First-principles data

crystal; symmetry; case; functional; isotropic ¹¹B hyperfine coupling a [MHz]; axial ¹¹B hyperfine coupling b (A∥ = a + 2b) [MHz]; quadrupole coupling eQVzz/h of ¹¹B [MHz]; net spin on the atom (in its Voronoi cell) [electrons]
h-BN; P63/mmc; vacancy of B, at the measured lattice, charge -2, spin 1/2, about Cs symmetry, nucleus: B with 3 N at 1.43 to 1.45 Å, 3.78 Å from the atom with the most spin, mean of 2 alike; PBEsol on HSE06 geometries; 2.60; 0.57; 3.42; 0.002